Computed values

ordered Ba$_{0.5}$Ca$_{0.5}$S in R$\bar{3}$m, no. 166 by r2SCAN meta-GGA => cell volume per atom 27.9 Å³/atom
Hf2PS2 in P-3m1 by r²SCAN+rVV10 => ΔH$_f$ -1.62 eV/atom
Hf$_3$Te$_5$ in C2/m, no. 12 by r²SCAN+rVV10 => density ρ 8.53 g/cm3, ΔE vs. competing phases 4 meV atom⁻¹, cohesive energy (E$_{coh}$) 5.01 eV/atom, DOS at the Fermi level 0.46 per eV per atom
Ca$_3$As$_2$ (calcium arsenide) in Cmcm, no. 63 by r2SCAN meta-GGA => density ρ 3.15 g/cm3, cohesive energy (E$_{coh}$) 3.72 eV/atom [experiment: Ca3As2 (phase not stated): density = 3.031 g/cm³ (298 K)]